Task: estimate the derived from the RPA on formation and cohesion (on r²SCAN's orbitals) result for Fe2Ga3 [P-3m1].
Answer: RPA formation energy of the compound per Ga atom -0.31 eV